{"formula": "intermetallic Ca3Mg", "sg": "Pm-3m", "xc": "r2SCAN", "λ_dip (reflectance) [nm]": 720, "reflectance at the dip [%]": 73}
{"formula": "niobium ditelluride", "sg": "R3m", "xc": "r²SCAN+rVV10", "λ_dip (reflectance) [nm]": 450, "reflectance at the dip [%]": 36}
{"formula": "yttrium tin antimonide (Y2SnSb)", "sg": "Cmcm", "xc": "r²SCAN+rVV10", "λ_dip (reflectance) [nm]": 720, "reflectance at the dip [%]": 39}
{"formula": "Y5Mg2Ni2", "sg": "Cmce", "xc": "r2SCAN", "λ_dip (reflectance) [nm]": 410, "reflectance at the dip [%]": 49}
{"formula": "intermetallic HfPt6Zn", "sg": "P4/mmm", "xc": "r2SCAN", "λ_dip (reflectance) [nm]": 700, "reflectance at the dip [%]": 52}
{"formula": "intermetallic MnGa4", "sg": "Im-3m", "xc": "r2SCAN", "λ_dip (reflectance) [nm]": 680, "reflectance at the dip [%]": 43}
{"formula": "Ca2Ag3ZnGa4", "sg": "P-4m2", "xc": "r2SCAN", "λ_dip (reflectance) [nm]": 400, "reflectance at the dip [%]": 41}
{"formula": "intermetallic Pt2AuIn2", "sg": "Immm", "xc": "r2SCAN", "λ_dip (reflectance) [nm]": 580, "reflectance at the dip [%]": 46}
{"formula": "intermetallic BaMgPtAg", "sg": "R3m", "xc": "r2SCAN", "λ_dip (reflectance) [nm]": 460, "reflectance at the dip [%]": 40}
{"formula": "intermetallic BaPt2Ga", "sg": "Pmmn", "xc": "r2SCAN", "λ_dip (reflectance) [nm]": 390, "reflectance at the dip [%]": 40}
{"formula": "TiNiRuRh", "sg": "Pmmm", "xc": "r2SCAN", "λ_dip (reflectance) [nm]": 720, "reflectance at the dip [%]": 62}
{"formula": "intermetallic Nb4MoRu3", "sg": "Pmmm", "xc": "r2SCAN", "λ_dip (reflectance) [nm]": 740, "reflectance at the dip [%]": 58}